First-principles data

DFT-PBEsol run on SnGeSi₄N₈ (space group Pm), -0.5% [100] uniaxial strain finished: calculated smallest valence-to-conduction band gap at the same k-point = 2.840 eV
HSE06+D3 run on C₇H₇ClO₄ (space group P-1), +1.5% (010) biaxial strain finished: calculated smallest valence-to-conduction band gap at the same k-point = 3.951 eV
N12-SX run on monoclinic AgCNS, -3% [100] uniaxial strain finished: calculated smallest valence-to-conduction band gap at the same k-point = 3.755 eV
optB86b-vdW run on IAtCl₂ (space group P-1), P = 0.5 GPa finished: calculated smallest valence-to-conduction band gap at the same k-point = 0.813 eV
HLE17 run on Pb₄CdS₅ (space group I4/mmm), +2% [100] uniaxial strain finished: calculated smallest valence-to-conduction band gap at the same k-point = 1.649 eV
PBE0 run on Pt₃SnS₈ (space group C2/m), -2.4% (100) biaxial strain finished: calculated smallest valence-to-conduction band gap at the same k-point = 2.751 eV
DFT-HSE06 run on AuAgCaSiTe₃Se (space group P1) finished: calculated smallest valence-to-conduction band gap at the same k-point = 1.748 eV, orientationally averaged effective hole mass (harmonic average) = 0.562 m_0
rVV10 run on ScInLi₂SSe₃ (space group P1), lattice parameters set to Li₂InAlSSe₃ values finished: calculated smallest valence-to-conduction band gap at the same k-point = 2.567 eV